At the r²SCAN level, an O atom (bonded to 1 In, 1 Ga and 1 Zn; 3.42 Å from the defect) at interstitial H (charge -1; as a hydroxyl; nearest metals Ga at 2.3 Å, Zn at 2.5 Å, Zn at 2.6 Å, In at 3.0 Å and Zn at 3.1 Å) in melt-quenched amorphous InGaZnO4 (quench rate 3 K/ps) (remark: not checked against measurements; a learned potential made the glass; it may ionize in a larger cell; metals trap two of the electrons, and in HSE06 such forms are almost never as stable as charge +1; without the cell's charged background, about 0.2 eV higher per unit of positive charge; with the core hole its sign may differ) shows an initial-state O 1s binding-energy shift (relative to its element's mean in the defect-free film) of -0.14 eV and an initial-state O 1s binding-energy shift (relative to the same atom without the defect) of 0.12 eV.